DFT-r2SCAN predicts that a 2D sheet of SnSe2 (lattice fixed to that of SnS2) has an electron affinity of 5.0 eV.
DFT-r2SCAN gives a 2D sheet of ordered Mg0.5Zn0.5Br2 an electron affinity of 3.4 eV.
HSE03 predicts that a 2D sheet of WSe2 has an electron affinity of 3.4 eV.
HSE06@PBE predicts that a 2D sheet of ordered WSe1.5S0.5 (in-plane strain: +1%, biaxial) has an electron affinity of 3.5 eV.
HSE06@PBE gives a 2D sheet of Bi2Sb2STe5 (remark: doubtful) an electron affinity of 4.5 eV.
DFT-PBE predicts that a 2D sheet of GeSb2S4 (remark: doubtful) has an electron affinity of 6.0 eV.
DFT-PBEsol predicts that a 2D sheet of CrMoO6 (remark: doubtful) has an electron affinity of 7.5 eV.
LAK predicts that a sheet of ZrSnS2Se2 (+2% uniaxial strain along a shortest lattice vector) (remark: doubtful) has an electron affinity of 6.2 eV.